Ag3 Cu1, film with its surfaces parallel to the (110) planes, thickness ≈ 8 Å, indexed as {100} in the underlying cubic cell by DFT (PBEsol) (remark: doubtful) => work function 4.35 eV
La1 Ni1 Pd1 Sb2(100) [P4/nmm], 9.1 Å thick by DFT-LDA => work function 4.29 eV
Pt1 Ti1(001) [Pnma], 5.4 Å thick by DFT (PBEsol) => work function 4.23 eV
Fe1 Sc1 Zr2(110) [Pnma], 7.7 Å thick by DFT-LDA => work function 3.28 eV
Ca2 Zn3(100) [P4/mbm], 7.0 Å thick by DFT (PBEsol) => work function 2.71 eV
Au3 Sn3 Zn1(0001) [R-3], 11.5 Å thick by DFT (PBEsol) => work function 4.47 eV
Ba1 Fe1 La1 O4(100) [I4mm], 9.4 Å thick by DFT (PBEsol) => work function 2.98 eV
CaNiGa2 [Cmcm], (110) surface, 11.2 Å film by vdW-DF => work function 4.16 eV
W2SeTe3, Cl substituting for Te (site 1 of 3) in a sheet, 1 in 18 by DFT-LDA (remark: doubtful) => work function 3.53 eV
Co2 Ni3 Pt1(010) [Amm2], 3.9 Å thick by HSE06 hybrid DFT (remark: doubtful: the run may have ended in a false, metastable or unconverged electronic or spin state) => work function 4.54 eV
In5 Ti1 Zr4(110) [P4/mmm], 4.4 Å thick by r2SCAN meta-GGA => work function 3.96 eV
Pt1 Rh1 W1(100) [I4mm], 5.5 Å thick by DFT-LDA => work function 4.66 eV
C1 Ga2 Nb3(001) [P4132], 5.3 Å thick by DFT (PBEsol) => work function 3.81 eV
C1 Ga1 Mo2, film with its surfaces parallel to the (10-10) planes, roughly 8 Å in thickness, outermost Ga sites occupied by Al by HSE06 hybrid DFT => work function 4.23 eV
Ag1 Pt1 Y2(110) [P4/mmm], 5.0 Å thick by WC => work function 2.53 eV
Mg2LaAu4Zn [R-3m], (10-10) surface, 3.9 Å film by r²SCAN+D3(BJ) => work function 3.11 eV
Ir2MnTe6, (010) film, about 8 Å thick (on the ordered crystal's own axes), with Ru for the outermost Ir by HSE06 hybrid DFT (remark: doubtful) => work function 4.81 eV
Co1 Fe1 Pt1(11-20) [P-6m2], 6.1 Å thick by AM05 => work function 4.79 eV
Hf4 Ni1 Sn1(101) [P4/mcc], 6.3 Å thick by r2SCAN meta-GGA => work function 3.83 eV
BaAg2Bi2 [P4/nmm], (100) surface, 9.9 Å film by DFT (PBEsol) => work function 3.90 eV
Mo1 V4, film with its surfaces parallel to the (0001) planes, ≈9-Å-thick layer, film plane {111} in the underlying cubic frame, outermost V exchanged for Ta by DFT-LDA => work function 3.66 eV
Ir8 Ru1(110) [I4/mmm], 22.9 Å thick by r2SCAN meta-GGA => work function 5.55 eV
Co1 Ru4, film with its surfaces parallel to the (0001) planes, ≈11-Å-thick layer, film plane {111} in the underlying cubic frame, outermost Ru exchanged for Ir by DFT (PBEsol) => work function 5.36 eV
Ir1 Si1 Ta1(001) [Pnma], 3.6 Å thick by DFT (PBEsol) => work function 4.29 eV
Mg3 Sc1 Y2(110) [P4/mmm], 10.4 Å thick by r2SCAN meta-GGA => work function 3.68 eV
Cu11Al [P-62m], (10-10) surface, 7.6 Å film by DFT (PBEsol) => work function 4.54 eV
Hf1 Te1 [P4/nmm], 2D form, 3 layers thick by DFT-LDA => work function 3.66 eV
Heusler Ni2MnSn(110) [Fm-3m], 6.3 Å thick by r2SCAN meta-GGA => work function 4.57 eV
In6GaBi2 [C2/m], (001) surface, 7.9 Å film by DFT-LDA => work function 3.99 eV
B1 Ir6 Zr2(111) [Fm-3m], 4.6 Å thick by HSE06 hybrid DFT (remark: doubtful) => work function 5.00 eV
Ir1 Sr1 Ti1(100) [P4/nmm], 8.6 Å thick by DFT-LDA => work function 2.31 eV
Al2 Mo1(001) [Cmcm], 9.2 Å thick by DFT-LDA => work function 4.55 eV